Computed values

r²SCAN run on V12NiGa3 (Pmmm) finished: first-neighbor distance r(V–V) = 2.21 Å, dNN(V–Ni) = 2.61 Å, dNN(V–Ga) = 2.62 Å
r²SCAN run on La4AgAu3 (Pm) finished: dNN(Ag–Au) = 3.01 Å, first-neighbor distance r(Au–Au) = 3.12 Å, dNN(La–Au) = 3.12 Å
r²SCAN run on Ni2Pd8Ag (C2/m) finished: dNN(Ni–Pd) = 2.60 Å, dNN(Pd–Ag) = 2.74 Å
r2SCAN+U run on Ba3Fe2ScO9 (P-3m1) finished: dNN(Fe–O) = 1.90 Å, dNN(Sc–O) = 2.10 Å, dNN(Ba–O) = 2.80 Å
r²SCAN run on Na2Ca3HfO6 (C2/m) finished: dNN(Hf–O) = 2.12 Å, dNN(Ca–O) = 2.29 Å, dNN(Na–O) = 2.40 Å
r²SCAN run on SrCaPd (P21/c) finished: first-neighbor distance r(Pd–Pd) = 2.85 Å, dNN(Ca–Pd) = 2.92 Å, dNN(Sr–Pd) = 3.12 Å
r2SCAN+rVV10 run on C16H36N4NiO4P2S4 (P-1) finished: dNN(P–S) = 2.01 Å, dNN(Ni–S) = 2.20 Å
r²SCAN run on La3ZnIn2 (P4/mmm) finished: dNN(La–Zn) = 3.25 Å, dNN(La–In) = 3.42 Å
r2SCAN+U run on NiTeO2 (R-3m) finished: dNN(Te–O) = 2.06 Å, dNN(Ni–O) = 2.10 Å
r²SCAN run on Dy2Ni3B6 (Cmmm) finished: first-neighbor distance r(B–B) = 1.74 Å, dNN(Ni–B) = 2.12 Å, dNN(Dy–B) = 2.72 Å
r²SCAN run on LaFe6Ga6 (Immm) finished: first-neighbor distance r(Fe–Fe) = 2.52 Å, dNN(Fe–Ga) = 2.56 Å, dNN(La–Ga) = 2.96 Å
r2SCAN+U run on PbCrO3 (Pm-3m) finished: dNN(Cr–O) = 1.93 Å, dNN(Pb–O) = 2.73 Å